Simulation summary

| crystal | case | functional | remark | result |
|---|---|---|---|---|
| wurtzite gallium nitride | Ca_Ga-F_N associate, charge 0, spin 1/2, about C1 symmetry, nucleus: Ga with 3 N at 1.96 Å, with the most spin | PBEsol on HSE06 geometries | this charge is never the stable one | ⁶⁹Ga quadrupole coupling constant 29.6 MHz; spin-up minus spin-down electron count in the atom's Voronoi cell 0.353 electrons |
| monoclinic gallium oxide | Al_Ga-Li_Ga associate, charge 0, spin 1, on the Ga site with 4 O at a mean 1.84 Å and the Ga site with 6 O at a mean 2.00 Å, about C1 symmetry, nucleus: Ga with 4 O at 1.81 to 1.89 Å, 1.89 Å from the atom with the most spin | PBEsol on HSE06 geometries | - | ⁶⁹Ga quadrupole coupling constant -20.5 MHz; spin-up minus spin-down electron count in the atom's Voronoi cell -0.004 electrons |
| w-aluminum nitride | Ga_Al-Li_Al associate, charge +1, spin 3/2, about Cs symmetry, nucleus: Ga with 4 N at 1.92 to 1.96 Å, part of the defect, 3.8 Å from the atom with the most spin | hybrid DFT (HSE06) | - | ⁶⁹Ga quadrupole coupling constant 19.2 MHz; η_EFG 0.09; spin-up minus spin-down electron count in the atom's Voronoi cell -0.001 electrons; atomic s spin population ρs (PAW sphere) -0.005 electrons; PAW-sphere p spin population of the atom -0.004 electrons; integrated d spin density inside the atomic PAW sphere 0.011 electrons |